1. amorphous InGaZnO4, In atom (bonded to 6 O at 2.07 to 2.28 Å), defect-free, quenched sample 2: HSE06 on r2SCAN geometries (remark: such values missed their lab check, which had only other elements; a learned potential made the glass) C_Q(¹¹⁵In) -160 MHz
2. CuAu-I ordered InGaAs2 (P-4m2), Zr on Ga's site, In and Ga in alternate (001) planes (the real alloy is mostly random), charge +1, atom: In with 4 As at 2.62 to 2.65 Å, 4.2 Å from the defect: PBEsol ΔSCF on r2SCAN geometries (remark: such values missed their lab check, which had only other elements; one k-point can split like atoms by about 0.3 eV) E_B(In 3d) − E_B(In 3d, perfect crystal) 0.23 eV
3. pristine Ru(0001), reaction Hf(NMe2)4 → C8H23HfN4* + H* (by C-H scission; Hf(NMe2)4 = tetrakis(dimethylamido)hafnium) at a full inhibitor layer of 2,2,6,6-tetramethyl-3,5-heptanedione (enol) (bound by Hthd → C11H19O2* + ½ H2; 1.9 per nm²), at a gas pressure of 10 Pa, in a 1.57 nm² simulation cell: transition-state theory on rev-vdW-DF2//r2SCAN+rVV10 (remark: not checked against measurements; a product has no bond to the surface, and might desorb; assumes that the H is carried off; with estimated vibrations) log10 of the net rate per site in s⁻¹ at 150 °C, ignoring competing reactions -17.1, log10 of the net rate per site in s⁻¹ at 250 °C, ignoring competing reactions -15.1, log10 of the net rate per site in s⁻¹ at 350 °C, ignoring competing reactions -13.7
4. amorphous TiO2 with 4.1 OH per nm², reaction O-H* + HfCl4 → O-HfCl3* + HCl at a full inhibitor layer of acetic acid (bound by AcOH + OH* → C2H3O2* + H2O; 4.1 per nm²), less one molecule per cell,, 1.46 nm² cell: r2SCAN+rVV10 (remark: one patch of a glass that a learned potential made) reacting H···Cl separation at the transition state 1.46 Å, reacting Hf···O separation at the transition state 1.97 Å, reacting O···H separation at the transition state 1.32 Å, reacting Hf···Cl separation at the transition state 3.05 Å